DFT results

[rev-vdW-DF2 on r2SCAN+rVV10 geometries] SiOCN (amorphous, 11 at% H, model formula Si40O40N18C10H14), reaction Si-N + HCl → Si-Cl + H-N of one molecule with one Si-N bond, at one 1.74 Å bond picked as typical, with the attacked Si bonded to 3 O and 1 N, and the leaving N to 1 H and 2 Si at angles of 107° and 139° to the bond (remark: not checked against measurements; the glass is a bond-switching model): ΔE(free molecule + empty glass → pre-reaction complex) = -0.48 eV
[r2SCAN on r2SCAN+rVV10 geometries] vitreous SiO2, reaction Si-O + HBr → Si-Br + H-O of one molecule with one Si-O bond, at one 1.62 Å bond picked for a low product, with the attacked Si bonded to 4 O, and the leaving O to 2 Si at an angle of 143° to the bond (remark: not checked against measurements; a learned potential made the glass): ΔE(free molecule + empty glass → pre-reaction complex) = -0.01 eV
[r2SCAN+rVV10] organosilicate glass (SiCOH) with one methyl group to three Si (modelled as Si30C10O55H30), reaction Si-O + NH3 → Si-NH2 + H-O of one molecule with one Si-O bond, at one 1.63 Å bond picked for a low transition state, with the attacked Si bonded to 4 O, and the leaving O to 2 Si at an angle of 126° to the bond (remark: not checked against measurements; the glass is a bond-switching model): ΔE(free molecule + empty glass → pre-reaction complex) = -0.43 eV
[r2SCAN on r2SCAN+rVV10 geometries] vitreous Hf2Si2O5N2, reaction Hf-O + H2O → Hf-OH + H-O of one molecule with one Hf-O bond, at one 2.11 Å bond picked as typical, with the attacked Hf bonded to 4 O and 2 N, and the leaving O to 1 Si and 2 Hf at angles of 97° and 100° to the bond (remark: not checked against measurements; a learned potential made the glass; other bonds change too; the search is unsure in glasses with a metal): ΔE(free molecule + empty glass → pre-reaction complex) = -0.40 eV